| crystal | space group | system | functional | result |
|---|---|---|---|---|
| CaY2Au2CuIn3 | Amm2 | (110) surface, 5.4 Å film | PBEsol | work function 3.5 eV |
| Ca-Y-Ru compound CaY2Ru | P4/mmm | - | r2SCAN+rVV10 | density of states within about 0.2 eV of the Fermi level 0.643 states/eV per atom |